First-principles data

## the gas-phase dissociative ionization e⁻ + Sb(SiMe3)Cl2 → SbCl2 + SiMe3⁺ + 2 e⁻
ωB97M-V//ωB97X-D3(BJ) results
remark: not checked against measurements
thermochemical threshold energy at 0 K: 8.65 eV

## W(PF3)3⁻ formation through loss of neutral PF3 in DEA to gaseous W(PF3)4
ωB97M-V//ωB97X-D3(BJ) results
remark: not checked against measurements
thermochemical threshold energy at 0 K: -0.43 eV